With r2SCAN+U, we obtain for sodium manganese(III) oxide (R-3) a shear modulus G of 68.1 GPa and a Young's modulus of 168 GPa.